Computed values

- Na2TlPSe4 (I-42m), at 2 GPa: r2SCAN meta-GGA volume change -7.423 %
- wurtzite CdSe (P63mc), at 2 GPa: r2SCAN meta-GGA volume change -3.476 %
- WSTe (R3m), at 2 GPa: rev-vdW-DF2 volume change -3.765 %
- SiSSe (C2/m), at 4 GPa: HSE06+D3 volume change -20.29 %
- δ-Pd2Al3, at 1.5 GPa: r2SCAN meta-GGA volume change -1.031 %
- Ca3SSe2 (P-3m1), at 2 GPa: r2SCAN meta-GGA volume change -3.326 %
- Ga3NPAs (P3m1), at 15 GPa: DFT (PBEsol) volume change -11.85 %
- ZnSnP2 (P-4m2), at 8 GPa: r2SCAN meta-GGA volume change -8.461 %
- zircon-type YVO4, at 6 GPa: r2SCAN meta-GGA volume change -3.838 %
- ZrVBr6 (P-31m), at 4.5 GPa: r2SCAN+D3(BJ) volume change -16.15 %
- RbNa2TaSe4 (I-42m), at 2 GPa: r2SCAN meta-GGA volume change -8.391 %
- In4Ga2P3As3 (P3m1), at 1 GPa: HSE06 hybrid DFT volume change -1.435 %
- HfTe2 (P63mc), at 6 GPa: r2SCAN+D3(BJ) volume change -13.98 %
- ordered Mg0.5Hg0.5Te (P3m1), at 1 GPa: r2SCAN meta-GGA volume change -2.410 %
- Sc2Zr2CoNiZn2 (I4mm), at 2 GPa: r2SCAN meta-GGA volume change -1.800 %
- GaAlB2N4 (R3m), at 20 GPa: r2SCAN meta-GGA volume change -6.628 %
- Sc4Au3In (R-3m), at 4.5 GPa: r2SCAN meta-GGA volume change -3.914 %
- Ga2AsSb (P3m1), at 2 GPa: r2SCAN meta-GGA volume change -3.116 %
- SrMg2H6 (P4/mmm), at 4 GPa: r2SCAN meta-GGA volume change -7.656 %
- CuAlS2 (P-4m2), at 9 GPa: r2SCAN meta-GGA volume change -7.937 %
- TiPt2S2Se4 (P3m1), at 1 GPa: r2SCAN+D3(BJ) volume change -3.138 %
- 3R-Lu2CCl2, at 4.5 GPa: r2SCAN+D3(BJ) volume change -7.623 %
- Er2BiTe (R-3m), at 1.5 GPa: DFT (PBEsol) volume change -3.131 %
- TaVCu6Zn4 (I4/mmm), at 10 GPa: r2SCAN meta-GGA volume change -5.674 %
- Zr2SnS5Se (P3m1), at 3 GPa: r2SCAN+D3(BJ) volume change -7.099 %
- ordered WS1.25Se0.75 (P3m1), at 1 GPa: r2SCAN+D3(BJ) volume change -2.019 %
- ordered In0.5Al0.5P (P-4m2), at 0.5 GPa: HSE06 hybrid DFT volume change -0.618 %
- In2AlAs2Sb (I-4m2), at 3 GPa: r2SCAN meta-GGA volume change -4.621 %
- CaZrN2 (R-3m), at 4.5 GPa: r2SCAN meta-GGA volume change -2.415 %
- GdScO2 (R-3m), at 4 GPa: DFT (PBEsol) volume change -3.212 %
- Pt2Se3Te (P3m1), at 1 GPa: r2SCAN+D3(BJ) volume change -2.550 %
- Al2BAs3 (P3m1), at 4.5 GPa: r2SCAN meta-GGA volume change -4.692 %